{"compound": "single Ti adatom on monolayer MoS2", "method": "r2SCAN+rVV10", "remark": "functionals disagree on its spin", "shortest interatomic distance to S at the top of the lowest hopping barrier [Å]": 2.33, "vertical distance above the clean surface's outermost atom at the saddle of the minimum-barrier hop [Å]": 1.59, "q_Bader at the saddle point of the easiest hop [e]": 1.03, "absolute value of the Hirshfeld-projected spin moment on the adatom, easiest-hop TS [μ_B]": 2.38}